* NaOsO3 [Pnma], (100) surface, 10.7 Å film: hybrid DFT (HSE06) (remark: doubtful) workfunction 5.34 eV
* B2 UAs (1 1 0) surface, 12.2 Å film: DFT (r2SCAN) (remark: doubtful: it includes the strain energy of another functional's geometry) surface energy σ 0.89 J m⁻²
* monoclinic MgGeO3 [P21/m], 2D sheet, 1 layer: r2SCAN+D3(BJ) valence band maximum below the vacuum level 8.37 eV
* tetragonal IrNi2 [I4/mmm]: rVV10 average DOS within approximately ±0.2 eV of the Fermi level 1.723 states/eV per atom, average Fermi velocity 2.965 10⁵ m/s
* triclinic InGaAl10N10As2 [P1]: DFT-PBEsol average DOS within approximately ±0.4 eV of the Fermi level 0.059 states/eV per atom, ΔH_mix relative to GaAl5N5As (Cm) and InAl5N5As (Cm) 0.295 meV atom⁻¹
* cubic BaSr3O4 [Pm-3m], As incorporated on the O sublattice (next to 6 Sr), 1 in 16: hybrid DFT (HSE06) (remark: doubtful: it includes the strain energy of another functional's geometry) substitutional energy 6.16 eV
* tetragonal Cs2YbCl4 (1 0 0) surface [I4/mmm], 5.3 Å film: r2SCAN+SOC (remark: doubtful: it includes the strain energy of another functional's geometry) surface energy σ 0.19 J m⁻²
* purple plague (AuAl2) [Fm-3m], Na incorporated on the Al sublattice, 12.5% Na: HSEsol+SOC average DOS within approximately ±0.4 eV of the Fermi level 0.297 states/eV per atom
* BaMgAsH [P3m1], S substituting for As, 1 in 9: DFT-PBEsol (remark: doubtful: it relaxed to a cell whose proportions differ from the given one's by over 8%) substitutional energy -0.22 eV
* CdSn3Se4 [P4/mmm], (110) surface, 5.9 Å film: DFT-PBEsol E_vac − E_CBM 3.85 eV
* tetragonal Nb2Si (1 0 1) surface [I4/mcm], 3.9 Å film: r2SCAN+SOC computed bandgap 0.00 eV
* cubic Cr12CoRu3 [Fm-3]: DFT (r2SCAN) cell volume per atom 11.8 Å3/atom
* tetragonal Pt3Ag5 (1 1 0) surface [P4/mmm], 5.9 Å film: DFT-PBEsol surface energy σ 1.55 J m⁻²
* monoclinic Ga3TeSeS [Cm], 2D sheet, 1 layer: DFT (LDA) cleavage energy E_cl 0.15 J m⁻²
* triclinic KRb2Sn2Cl8 [P-1]: DFT (r2SCAN) (remark: doubtful: the average over energy may be far from the value at the Fermi level itself, and can even change the other way) average DOS within approximately ±0.4 eV of the Fermi level 0.214 states/eV per atom
* NiAs-type AlP: DFT (LDA) average DOS within approximately ±0.2 eV of the Fermi level 0.168 states/eV per atom, average Fermi velocity 6.298 10⁵ m/s
* CsKO8BrCl [R3m]: SevenNet-l3i5 (machine-learned potential) cell volume per atom 19.5 Å3/atom
* tetragonal IrCuZnGa [I-4m2]: TM (remark: doubtful: it includes the strain energy of another functional's geometry) formation energy per atom -0.28 eV per atom
* La2GeI2, Br incorporated on the I sublattice in a sheet, 1 in 14: DFT (LDA) (remark: doubtful: the result may have an error that comes from the set-up or the analysis) valence band maximum below the vacuum level 5.13 eV
* trigonal Ag4CuIn (11-20) surface [P3m1], 7.3 Å film: HSE12 (remark: doubtful: it includes the strain energy of another functional's geometry) surface energy σ 0.71 J m⁻²
* hexagonal YNiP [P63/mmc], neutral Ni-on-Y antisite defect (site 1 of 2), 36-atom cell, from the pure elements: DFT-PBEsol E_f 4.13 eV
* cubic La2CrGa6 (1 1 0) surface [Fm-3m], 9.4 Å film: hybrid DFT (HSE06) (remark: not the ground state) computed bandgap 0.00 eV
* tetragonal Rb2TeCl2Br4 (1 0 1) surface [I4/m], 18.3 Å film: DFT-PBEsol (remark: doubtful: the cells may differ in a second way, such as a distortion that only some of them made, so their differences needn't come from the stated change) surface energy σ 0.04 J m⁻²
* monoclinic Ge2TeSeS5 [Cm]: rev-vdW-DF2 ΔH_mix relative to Ge2TeSe6 (C2/m) and Ge2TeS6 (C2/m) 10.79 meV atom⁻¹
* monoclinic Ge5S2SeTe2 (0 1 0) surface [Cm], 4.0 Å film: HISS valence band maximum below the vacuum level 5.54 eV
* tetragonal U2PtC2 [I4/mmm], neutral U vacancy, 25-atom cell, from the pure elements: DFT (r2SCAN) (remark: doubtful) E_f 4.56 eV
* tetragonal Ba2Pd4SnSb3 [P-4m2], neutral Sb vacancy (5-fold site), 30-atom cell, from the pure elements: hybrid DFT (HSE06) (remark: doubtful: it includes the strain energy of another functional's geometry) E_f 1.90 eV
* monoclinic MnFe2Pt8 [C2/m]: MACE-MPA-0 (machine-learned potential) cell volume per atom 15.0 Å3/atom
* rhombohedral Sc8Si3Te4Se [R-3m], Bi incorporated on the Sc sublattice (next to 3 Si and 3 Te), 1 in 16: r2SCAN+SOC (remark: doubtful: it includes the strain energy of another functional's geometry) substitutional energy 3.12 eV
* tetragonal Ba8Bi5Te [I-4]: DFT (r2SCAN) a 10.65 angstrom, lattice parameter c 10.65 angstrom
* rhombohedral MgB2GeO6 [R-3], neutral O vacancy, 40-atom cell: hybrid DFT (HSE06) computed maximum bandgap in the neighbourhood of the Fermi energy 5.185 eV, computed energy of the lowest unoccupied state relative to the highest occupied state 5.185 eV
* tetragonal YNi2Al2 (1 0 0) surface [I4/mmm], 7.9 Å film: r2SCAN+rVV10 (remark: doubtful) average DOS within approximately ±0.2 eV of the Fermi level 0.628 states/eV per atom